HSE06@PBE gives ZnSiN2 (R-3m) (+1.6% biaxial strain in the (0001) plane) a calculated smallest direct gap of 4.026 eV. As measured, Mg (P63/mmc) has a C13 of 21 GPa (hcp, 298 K), a C33 of 64.7 GPa, a C44 of 16.8 GPa (hexagonal, single crystal), a Poisson's ratio of 0.29 (>99% pure), a longitudinal speed of sound of 5.8 km/s and a transverse speed of sound of 3.1 km/s (293 K). DFT (PBEsol) gives hcp magnesium metal an elastic constant C13 of 20.71 GPa, an elastic constant C33 of 69.47 GPa, an elastic constant C44 of 18.70 GPa, a Poisson's ratio (Voigt–Reuss–Hill average) of 0.274, a vL (polycrystal) of 6.018 km s⁻¹ and a polycrystalline shear wave velocity of 3.357 km s⁻¹. DFT (PBEsol) gives rock-salt lead(II) selenide (Fm-3m) ((001) in-plane biaxial strain of -2.4%) a lowest optical-branch frequency at the BZ center (negative for an imaginary mode) of 46.56 cm-1. DFT (PBEsol) predicts that VNb2N3 (P-6m2) has an average DOS within approximately ±0.2 eV of the Fermi level of 0.145 states/eV per atom, a Drude ħω_p (rms average over x, y and z) of 1.713 eV, a Drude ħω_p (ab-plane component) of 1.880 eV, a Drude plasma energy ħω_p along the c axis of 1.315 eV, an orientation-averaged ρλ product of 49.88 10⁻¹⁶ Ω m² and a product of resistivity and electron mean free path in the ab plane of 40.85 10⁻¹⁶ Ω m².